First-principles data

ordered K0.5Rb0.5Co2Se2 [Cmmm, #65]
functional: HSE06
remark: doubtful
energy of mixing from RbCo2Se2 and KCo2Se2 in the I4/mmm structure: 1.636 meV/atom